Simulation summary

compound & space group & theory & B$_{0}$ [GPa] \\
\hline
Ag$_{2}$InGaTe$_{4}$ & I-4 & r²SCAN+rVV10 & 47 \\
Y3AsSe2 & Immm & DFT-r2SCAN & 82 \\